Calculated properties

At the DFT (r2SCAN) level, CoSn2 (cobalt distannide) in C2/m shows a real relative permittivity (n² − k²) at 633 nm of 3.6 and an absorptive part ε2 of the complex permittivity for 633 nm light of 21.
At the DFT (r2SCAN) level, Nb5TaHf2 in I4/mmm shows a real relative permittivity (n² − k²) at 633 nm of -9.0 and an absorptive part ε2 of the complex permittivity for 633 nm light of 12.
At the DFT (r2SCAN) level, Ni2PaH6 in P6/mmm shows a real relative permittivity (n² − k²) at 633 nm of 8.4 and an absorptive part ε2 of the complex permittivity for 633 nm light of 11.
According to DFT (r2SCAN), Mo2SrGe2C in P4/mmm has a real relative permittivity (n² − k²) at 633 nm of 3.9 and an absorptive part ε2 of the complex permittivity for 633 nm light of 21.
According to DFT (r2SCAN), Ti3Ni2In3 in P-62m has a real relative permittivity (n² − k²) at 633 nm of -1.1 and an absorptive part ε2 of the complex permittivity for 633 nm light of 21.
At the DFT (r2SCAN) level, Y3Pd2Au3 in P-62m shows a real relative permittivity (n² − k²) at 633 nm of -4.6 and an absorptive part ε2 of the complex permittivity for 633 nm light of 11.
At the DFT (r2SCAN) level, Ga2InPt3 in P21/m shows a real relative permittivity (n² − k²) at 633 nm of -0.38 and an absorptive part ε2 of the complex permittivity for 633 nm light of 17.
At the DFT (r2SCAN) level, Co2MoGa in Fm-3m shows a real relative permittivity (n² − k²) at 633 nm of 42 and an absorptive part ε2 of the complex permittivity for 633 nm light of 38.
At the DFT (r2SCAN) level, Pd4CaSr in F-43m shows a real relative permittivity (n² − k²) at 633 nm of -6.3 and an absorptive part ε2 of the complex permittivity for 633 nm light of 21.
At the DFT (r2SCAN) level, PtCa2Si2 in P4/mbm shows a real relative permittivity (n² − k²) at 633 nm of 7.4 and an absorptive part ε2 of the complex permittivity for 633 nm light of 12.
According to r2SCAN+rVV10, Ge3AsTe4 in Imm2 has a real relative permittivity (n² − k²) at 633 nm of -25 and an absorptive part ε2 of the complex permittivity for 633 nm light of 35.
At the DFT (r2SCAN) level, AuNaP in C2/m shows a real relative permittivity (n² − k²) at 633 nm of 10 and an absorptive part ε2 of the complex permittivity for 633 nm light of 8.5.
At the DFT (r2SCAN) level, Ti4CSb in C2/c shows a real relative permittivity (n² − k²) at 633 nm of 3.3 and an absorptive part ε2 of the complex permittivity for 633 nm light of 18.
At the DFT (r2SCAN) level, Rh3Fe2Sr in P6/mmm shows a real relative permittivity (n² − k²) at 633 nm of -4.2 and an absorptive part ε2 of the complex permittivity for 633 nm light of 29.
According to DFT (r2SCAN), Al2TaTi3C2 in P3m1 has a real relative permittivity (n² − k²) at 633 nm of 4.7 and an absorptive part ε2 of the complex permittivity for 633 nm light of 15.
According to DFT (r2SCAN), Ni2LaSrSb2 in P-3m1 has a real relative permittivity (n² − k²) at 633 nm of -0.35 and an absorptive part ε2 of the complex permittivity for 633 nm light of 11.